DFT-HSE06 predicts that O interstitial near the amorphous HfO2/amorphous InGa3Zn2O8 interface (depth 0.3 Å in amorphous InGa3Zn2O8 measured from interface 1, bonds to 1 O and 2 Zn in the +1 charge state and to 2 Hf and 2 Zn in the -2 state) (remark: one site in one model) has a net spin magnetic moment in charge state +1 of 1 Bohr magnetons, a shortest interatomic distance from the O atom to a bonded neighbor, O, charge state +1 of 1.295 Å, an atomic charge of O in the intrinsic atomic orbital basis, charge state +1 of -0.32 e and a Hirshfeld spin moment of the O atom carrying the most spin, charge state +1 of 0.48 Bohr magnetons.

HSE06 on r2SCAN geometries predicts that an O atom (bonded to 1 In, 1 Ga and 2 Zn at 1.85 to 2.30 Å) in amorphous In-Ga-Zn-O (In:Ga:Zn = 2:1:3) (quenched, defect-free, sample ID 7) (remark: such values missed their lab check; a learned potential made the glass) has a ¹⁷O C_Q of 1.91 MHz.

r2SCAN+rVV10 predicts that Zr_Mo + H adatom pair in a suspended 2H-MoSe2 monolayer (remark: depends on the cell's size; the same atoms are lower as another defect; such values missed their lab check) has a (+/0) defect level above the top of the valence band of -0.26 eV, a (+/0) defect level below the bottom of the conduction band of 1.83 eV and a vacuum-aligned ε(+1/0) of -5.84 eV.

HISS gives the oxygen-vacancy–fluorine complex near the interface of m-HfO2(001) grown on a-SiO2 (0.8 Å inside the m-HfO2 layer, measured from interface 2) (remark: one site in one model; a lower state of another sort isn't counted; not checked against measurements) a passivation reaction energy (negative if exothermic) exchanging atoms with F2 molecules (Fermi level at mid-gap of monoclinic HfO2) of -5.71 eV and a passivation reaction energy (negative if exothermic) from HF, releasing 1/2 H2 (Fermi level at mid-gap of monoclinic HfO2) of -2.67 eV.

DFT-r2SCAN gives the 24 In atoms in amorphous In-Ga-Zn oxide (In:Ga:Zn = 2:3:1) (defect-free, quenched sample 6) (remark: not checked against measurements; a learned potential made the glass) a mean initial-state In 1s BE shift of the 10 atoms with 5 O nearest neighbors (vs. the overall In mean) of 0.09 eV and a mean initial-state In 1s BE shift of the 13 atoms with 6 O nearest neighbors (vs. the overall In mean) of -0.08 eV.

ωB97M-V//r2SCAN+rVV10 gives the reaction H2 → H* + H* (dissociative adsorption) on bare β-phase Ga2O3 (010) surface (periodic surface cell, 1.37 nm²) (remark: r2SCAN+rVV10 missed its lab check on barriers) an E_a (relative to the adsorbed state) of 0.14 eV and a transition state energy with respect to the isolated reactants of -0.10 eV.

r2SCAN on HSE06 geometries gives Si on Hf's site next to interstitial O in HfZrO4 (space group Pc) (polar orthorhombic phase, Hf and Zr in alternate (001) planes, charge +1, spin 1/2, about C1 symmetry, nucleus: Zr with 7 O at 2.03 to 2.31 Å, 2.91 Å from the atom with the most spin) (remark: this charge is never the stable one) a ⁹¹Zr quadrupole coupling constant C_Q of -43.4 MHz and a net spin within the atom's Voronoi cell of 0.001 electrons.

r2SCAN+rVV10 gives a polar o-phase (Pca21) Hf0.5Zr0.5O2 (100) film with 6 layers of metal ions and vacuum on both sides (P along c, Hf/Zr alternating planes, 1×2, bare, 1×Mg_Hf and 1×V_O per 51 Å² cell, dopants in the top cation layer at the undoped film's lower-vacuum-level face) (remark: this method missed its lab check; the doped film is only metastable with the dopants in the middle; includes a rearrangement of a face with the dopants in the middle) an E_seg relative to the middle of the film (negative means favorable) of -1.370 eV per Mg.

r2SCAN+rVV10 predicts that an O atom (bonded to C; one of 6 alike) of intact adsorbed dicobalt hexacarbonyl tert-butylacetylene on pristine Cu(111) (θ = 0.67 nm⁻²) (remark: partly dissociated, with a bond stretched by over 18%) has a d_O-C of 1.17 Å and a height relative to the topmost heavy atom of the surface before adsorption of 2.7 Å.

HSE06 ΔSCF on r2SCAN+rVV10 geometries gives a surface In atom (bonded to 5 O; 1.5 Å below the adsorbate-free surface's top heavy atom) beside the adsorbed product of the step O-H* + Ta(NMe2)5 → O-Ta(NMe2)4* + HNMe2 on hydroxylated (111)-oriented slab of bixbyite In2O3 with 3.4 bridged OH groups per nm² (θ = 0.56 nm⁻²) (remark: its lab check passed, but had no case like this; its calibration, in a metal, may not carry over; the product may have lower forms) an In 3d5/2 BE (vs. E_vac of the adsorbate-free surface, one-point calibration to experiment) of 448.71 eV.

optB88-vdW//rev-vdW-DF2 predicts that the conversion of adsorbed CH2CHCH and adsorbed oxygen into adsorbed CH2CHC and adsorbed OH on Pt(111) (remark: the same calculation in rev-vdW-DF2 missed its lab check) has an E_a relative to separately adsorbed reactants of 1.43 eV.

optB88-vdW//rev-vdW-DF2 predicts that Si3H8* + Br* → SiH3SiH2SiH2* + HBr* on Si-terminated tetragonal MoSi2(112) at a precoverage of 6.5 Br/nm² (cell cross-section 1.24 nm^2) (remark: the same calculation in rev-vdW-DF2 missed its lab check on clean surfaces' barriers; the surface itself rearranges; the layer rearranges into a higher form than its reference, and a lower one may exist; the layer has a lower arrangement that the search missed; the barrier may be too high, as the path starts above the reactants' lowest state) has a reverse barrier height, E_b,rev, from products at infinite separation on the surface of 1.50 eV.

DFT-r2SCAN gives C on Si's site at the C core of the basal 30° Shockley partial in SiC (space group P63mc) (4H polytype, Burgers vector 1/3⟨1-100⟩, line along ⟨11-20⟩, glide plane (0001), core structure: glide set, with its core atoms paired along the line, one defect per 12.3 Å of line) (remark: this method missed its lab check in Si) a defect–dislocation binding energy at E_F = E_V + 0.44 eV, positive for attraction of 0.66 eV and a defect–dislocation binding energy at E_F = E_V + 1.85 eV, positive for attraction of 0.74 eV.

DFT-HSE06 predicts that near-interface N_O in an a-HfO2/a-In3GaZn2O8 stack (distance to interface 1 = 2.6 Å, in a-In3GaZn2O8, nearest neighbors 3 × In, 1 × Zn) (remark: one site in one model; its depth differs with its charge) has a net spin magnetic moment in charge state +3 of 0.00 Bohr magnetons, a N–O bond length, the shortest bond of the N atom, in charge state +3 of 1.416 Å and an atomic charge of N in the intrinsic atomic orbital basis, charge state +3 of -0.18 e.

DFT-PBEsol gives interstitial C at the coincidence interface of Al-terminated θ-CuAl2(001) with TiN(001) (area per solute 0.72 nm², supercell with 1:4 surface cells, rotation angle 0°, in-plane strains in TiN of 0.3% and 0.3%) (remark: the same calculation in r2SCAN missed its lab check; an idealized interface, with no sites tried inside the TiN) a Rice-Wang ΔW_sep per solute, solute retained on the cleaved CuAl2 surface (< 0 embrittling) of 0.03 eV.

r2SCAN+rVV10 gives tetragonal (P42/nmc) Hf0.75Zr0.25O2 with Gd on 12.5% of the cation sites and compensating vacancies on 3.12% of the O sites (stress-free, one quasi-random Hf21Zr7Gd4O62 cell) (remark: nearer to cubic than to tetragonal) a mass per unit volume of 9.273 g cm⁻³.

one-shot HSE06 on r2SCAN+rVV10 orbitals and geometries predicts that a polar o-phase (Pca21) HfO2 (111) film with 6 layers of metal ions and vacuum on both sides (polar axis c, with 1 × (OH⁻ added on the positive face and H⁺ added on the negative face), doped with 2 N for O and 1 O vacancy per 45 Å² cell, dopants in the outermost cation layer at the polarization's negative face) (remark: not checked against measurements; includes a lasting rearrangement of the host) has a ΔE_sol (reactant NH3, product H2O) of 2.241 eV per N.

harmonic transition-state theory on r2SCAN+rVV10//rev-vdW-DF2 predicts that CH3CH(CH3)OH* → CH3CH(CH2)OH* + H* on Mo(110) precovered with 2.9 (CH3)3CN/nm² (cell cross-section 1.75 nm^2) (remark: the same calculation in rev-vdW-DF2 missed its lab check on clean surfaces' barriers; may be too fast, as any rise to the separated fragments isn't counted) has a log10 k_fwd (s⁻¹) at 200 °C of 4.7, a log10 k_fwd (s⁻¹) at 300 °C of 6.0, a log10 k_fwd (s⁻¹) at 400 °C of 6.9 and a decadic logarithm of the reactive sticking coefficient at 300 °C in the absence of blocking by the layer of -6.1.

rev-vdW-DF2 predicts that SiHCl3 adsorbed on Si-terminated MnP-type RhSi(011) (axes b < a < c) precovered with 10.1 F per nm² (1.58 nm² cell) (remark: the surface itself rearranges; the layer rearranges into a lower form than its reference; may include a further rebuilding of the surface) has a longest intra-adsorbate Cl-Si bond length of 2.08 Å and a length of the Si–H bond in the adsorbed state of 1.47 Å.

DFT-PBEsol predicts that isolated Ir adatom on an h-BN monolayer (remark: the same calculation in r2SCAN+rVV10 missed its lab check on metal adatoms; functionals disagree on its spin) has an adsorption energy referenced to the isolated gas-phase atom (negative if bound) of -1.632 eV.

ωB97M-V//ωB97X-D3(BJ) predicts that the gas-phase dissociative ionization e⁻ + CrO2(OH)(OtBu) → CrO(OH)(OtBu)⁺ + O + 2 e⁻ (remark: not checked against measurements; the double hybrid and the other functionals disagree) has an E_th (thermochemical, 0 K) of 12.60 eV.

ωB97X-D3(BJ) predicts that gaseous RuO(OH)F3 has an electric dipole magnitude of 2.65 D.

DFT-r2SCAN gives N diffusion along the Σ = 5 symmetrical [001] tilt boundary on the (310) plane in body-centred cubic W (remark: this method missed its lab check) an activation energy Q for diffusion parallel to [001], incl. any defect formation of 1.16 eV, an activation energy Q for diffusion parallel to [1-30], incl. any defect formation of 1.42 eV, an activation energy difference relative to bulk diffusion, along the easiest direction of 0.33 eV and a segregation-corrected activation energy difference, Q_gb + E_seg − Q_bulk (easiest direction) of -2.05 eV.

r2SCAN+rVV10 gives a Ti interstitial defect in CdMg3Te4 (space group #215) (alloy with ordered site occupancies) a shortest Ti–Te separation, defect charge +3 of 2.72 Å, a shortest Ti–Te separation, defect charge +2 of 3.06 Å, a shortest Ti–Cd separation, defect charge +1 of 2.94 Å and a shortest Ti–Cd separation, defect charge 0 of 2.69 Å.